compound & system & method & result \\
\hline
calcium-doped Hf$_{0.5}$Zr$_{0.5}$O$_2$ in the polar Pca2_1 phase, Ca on 3.12% of cation sites with compensating V_O on 1.56% of O sites & in-plane lattice fixed to the polar phase's (001) plane at 0% biaxial strain, most stable orientation of this phase, one Zr$_{16}$Hf$_{15}$CaO$_{63}$ special quasirandom structure & r2SCAN+rVV10 & average Bader charge of Ca 1.58 e; average Bader charge of Hf 2.73 e; average Bader charge of Zr 2.69 e; average Bader charge of O -1.36 e \\
calcium-doped ZrO$_2$ in the polar Pca2_1 phase, Ca on 3.12% of cation sites with compensating V_O on 1.56% of O sites & (001)-oriented film at 0% biaxial strain, single Zr$_{31}$CaO$_{63}$ special quasirandom structure & r2SCAN+rVV10 & average Bader charge of Ca 1.58 e; average Bader charge of Zr 2.69 e; average Bader charge of O -1.35 e \\